formula & space group & case & functional & remark & result \\
\hline
MoO3 & Cmcm & electrons & r2SCAN + SOC & - & thermopower S with 1e+18 carriers/cm³ at 300 K -576 uV/K; thermopower S with 1e+19 carriers/cm³ at 300 K -383 uV/K; thermopower S with 1e+20 carriers/cm³ at 300 K -211 uV/K; thermopower S with 1e+21 carriers/cm³ at 300 K -56 uV/K \\
AlGeTe & R$\bar{3}$m & p-type conduction & r2SCAN + SOC & The undoped crystal's own electrons and holes change the coefficient by 10 μV/K or more up to 10¹⁸ per cm³ at 900 K, and the second set's often at heavier doping and lower temperature too. Those values hang on the gap, and on giving electrons and holes the same relaxation time. r2SCAN usually makes a gap too narrow. HSE06 gives these bands a gap of 1.20 eV & thermopower S with 1e+18 carriers/cm³ at 300 K 385 uV/K; thermopower S with 1e+19 carriers/cm³ at 300 K 198 uV/K; thermopower S with 1e+20 carriers/cm³ at 300 K 66 uV/K \\
MgPt$_{3}$O$_{6}$ & Cmmm & electrons as charge carriers & HSE06 + SOC & - & thermopower S with 1e+18 carriers/cm³ at 300 K -648 uV/K; thermopower S with 1e+19 carriers/cm³ at 300 K -451 uV/K; thermopower S with 1e+20 carriers/cm³ at 300 K -264 uV/K; thermopower S with 1e+21 carriers/cm³ at 300 K -120 uV/K \\
Bi3O4F & R-3m & holes & HSE06 + SOC & - & thermopower S with 1e+18 carriers/cm³ at 300 K 725 uV/K; thermopower S with 1e+19 carriers/cm³ at 300 K 527 uV/K; thermopower S with 1e+20 carriers/cm³ at 300 K 331 uV/K; thermopower S with 1e+21 carriers/cm³ at 300 K 149 uV/K \\
CsTa(PO4)2 & C2/m & holes & HSE06 + SOC & The holes are so heavy that they may hop rather than move in bands, which the calculation assumes & thermopower S with 1e+18 carriers/cm³ at 300 K 712 uV/K; thermopower S with 1e+19 carriers/cm³ at 300 K 514 uV/K; thermopower S with 1e+20 carriers/cm³ at 300 K 316 uV/K; thermopower S with 1e+21 carriers/cm³ at 300 K 121 uV/K \\
ordered In$_{0.75}$Al$_{0.25}$P & P$\bar{4}$3m & electrons as charge carriers & HSE06 + SOC & - & thermopower S with 1e+18 carriers/cm³ at 300 K -244 uV/K; thermopower S with 1e+19 carriers/cm³ at 300 K -88 uV/K; thermopower S with 1e+20 carriers/cm³ at 300 K -31 uV/K \\
Ag4HgGe2S7 & Cc & holes & r2SCAN + SOC & The undoped crystal's own electrons and holes change the coefficient by 10 μV/K or more up to 10¹⁹ per cm³ at 900 K, and the second set's often at heavier doping and lower temperature too. Those values, of which some even have their sign reversed, hang on the gap, and on giving electrons and holes the same relaxation time. r2SCAN usually makes a gap too narrow. HSE06 gives these bands a gap of 1.62 eV & thermopower S with 1e+18 carriers/cm³ at 300 K 583 uV/K; thermopower S with 1e+19 carriers/cm³ at 300 K 385 uV/K; thermopower S with 1e+20 carriers/cm³ at 300 K 192 uV/K; thermopower S with 1e+21 carriers/cm³ at 300 K 34 uV/K \\
Cu2SiSe2S & Cmc21 & holes & r2SCAN + SOC & The undoped crystal's own electrons and holes change the coefficient by 10 μV/K or more up to 10¹⁸ per cm³ at 900 K, and the second set's often at heavier doping and lower temperature too. Those values hang on the gap, and on giving electrons and holes the same relaxation time. r2SCAN usually makes a gap too narrow. HSE06 gives these bands a gap of 1.87 eV & thermopower S with 1e+18 carriers/cm³ at 300 K 517 uV/K; thermopower S with 1e+19 carriers/cm³ at 300 K 321 uV/K; thermopower S with 1e+20 carriers/cm³ at 300 K 145 uV/K; thermopower S with 1e+21 carriers/cm³ at 300 K 51 uV/K \\
α-ZnP$_{2}$O$_{6}$ & - & p-type conduction & HSE06 + SOC & - & thermopower S with 1e+18 carriers/cm³ at 300 K 758 uV/K; thermopower S with 1e+19 carriers/cm³ at 300 K 560 uV/K; thermopower S with 1e+20 carriers/cm³ at 300 K 364 uV/K; thermopower S with 1e+21 carriers/cm³ at 300 K 184 uV/K \\
NaI·2H2O & P-1 & holes & HSE06 + SOC & - & thermopower S with 1e+18 carriers/cm³ at 300 K 733 uV/K; thermopower S with 1e+19 carriers/cm³ at 300 K 534 uV/K; thermopower S with 1e+20 carriers/cm³ at 300 K 337 uV/K; thermopower S with 1e+21 carriers/cm³ at 300 K 146 uV/K \\
Nd2O2(O2) & C2/m & electrons & r2SCAN + SOC & - & thermopower S with 1e+18 carriers/cm³ at 300 K -561 uV/K; thermopower S with 1e+19 carriers/cm³ at 300 K -364 uV/K; thermopower S with 1e+20 carriers/cm³ at 300 K -185 uV/K; thermopower S with 1e+21 carriers/cm³ at 300 K -76 uV/K \\
ordered Cd$_{0.2}$Zn$_{0.8}$O & I$\bar{4}$m2 & electrons as charge carriers & r2SCAN + SOC & The undoped crystal's own electrons and holes change the coefficient by 10 μV/K or more up to 10¹⁸ per cm³ at 900 K, and the second set's often at heavier doping and lower temperature too. Those values hang on the gap, and on giving electrons and holes the same relaxation time. r2SCAN usually makes a gap too narrow. HSE06 gives these bands a gap of 1.88 eV & thermopower S with 1e+18 carriers/cm³ at 300 K -255 uV/K; thermopower S with 1e+19 carriers/cm³ at 300 K -97 uV/K; thermopower S with 1e+20 carriers/cm³ at 300 K -29 uV/K \\
Te$_{2}$SO$_{7}$ & Pmn2$_{1}$ & electrons as charge carriers & r2SCAN + SOC & - & thermopower S with 1e+18 carriers/cm³ at 300 K -657 uV/K; thermopower S with 1e+19 carriers/cm³ at 300 K -459 uV/K; thermopower S with 1e+20 carriers/cm³ at 300 K -267 uV/K; thermopower S with 1e+21 carriers/cm³ at 300 K -103 uV/K \\
MoP$_{2}$ & Cmc2$_{1}$ & electrons as charge carriers & HSE06 + SOC & - & thermopower S with 1e+18 carriers/cm³ at 300 K 3 uV/K; thermopower S with 1e+19 carriers/cm³ at 300 K 3 uV/K; thermopower S with 1e+20 carriers/cm³ at 300 K 3 uV/K; thermopower S with 1e+21 carriers/cm³ at 300 K -11 uV/K \\
AgVF$_{6}$ & P4$_{2}$/mcm & electrons as charge carriers & r2SCAN + SOC & The undoped crystal's own electrons and holes change the coefficient by 10 μV/K or more up to 10¹⁹ per cm³ at 900 K, and the second set's often at heavier doping and lower temperature too. Those values, of which some even have their sign reversed, hang on the gap, and on giving electrons and holes the same relaxation time. r2SCAN usually makes a gap too narrow. HSE06 gives these bands a gap of 2.40 eV; The electrons are so heavy that they may hop rather than move in bands, which the calculation assumes & thermopower S with 1e+18 carriers/cm³ at 300 K -836 uV/K; thermopower S with 1e+19 carriers/cm³ at 300 K -638 uV/K; thermopower S with 1e+20 carriers/cm³ at 300 K -440 uV/K; thermopower S with 1e+21 carriers/cm³ at 300 K -244 uV/K \\
GaV$_{3}$O$_{9}$ & C2/c & p-type conduction & HSE06 + SOC & The holes are so heavy that they may hop rather than move in bands, which the calculation assumes & thermopower S with 1e+18 carriers/cm³ at 300 K 751 uV/K; thermopower S with 1e+19 carriers/cm³ at 300 K 553 uV/K; thermopower S with 1e+20 carriers/cm³ at 300 K 354 uV/K; thermopower S with 1e+21 carriers/cm³ at 300 K 154 uV/K \\